Calculated properties

Calculations on beta-B2O3 (Cmc21, no. 36) with DFT-r2SCAN yield an elastic constant (C11) of 494 GPa, an elastic constant (C12) of 40.5 GPa, an elastic constant (C13) of 48.8 GPa, an elastic constant (C22) of 329 GPa, an elastic constant (C23) of 41.8 GPa and an elastic constant (C33) of 516 GPa.
Calculations on Sr3MoO6 (R-3) with DFT-r2SCAN yield a mean on site force constant (Sr) of 136 N/m, a mean on site force constant (Mo) of 509 N/m and a mean on site force constant (O) of 172 N/m.